Crystal  Space group  Theory  Result
Ba3Bi2O6  I4/mmm  a photodiode's simulation (drift-diffusion, with HSE06's gap and carriers and r²SCAN's spectrum)  efficiency-bandwidth product 0.00 GHz; QE at 980 nm 0.00 %
BaGa2O4 (barium gallate)  P63  a photodiode's simulation (drift-diffusion, with HSE06's gap and AMSET on r²SCAN's bands)  efficiency-bandwidth product 0.00 GHz; QE at 266 nm 0.00 %
CsGeCl3 (caesium germanium chloride)  P21/c  a photodiode's simulation (drift-diffusion, with HSE06's gap and AMSET on r²SCAN's bands)  efficiency-bandwidth product 0.00 GHz; QE at 430 nm 0.00 %
AgCoO2 (silver cobaltite)  P63/mmc  a photodiode's simulation (drift-diffusion, with HSE06's gap and AMSET on r²SCAN+U's bands)  efficiency-bandwidth product 0.00 GHz; QE at 530 nm 0.00 %
CeCuRbSe3  Cmcm  a photodiode's simulation (drift-diffusion, with HSE06's gap and carriers and r²SCAN+rVV10's spectrum)  efficiency-bandwidth product 0.00 GHz; QE at 980 nm 0.00 %
B1 yttrium mononitride  -  a photodiode's simulation (drift-diffusion, with HSE06's gap and carriers and r²SCAN's spectrum)  efficiency-bandwidth product 0.00 GHz; QE at 850 nm 0.00 %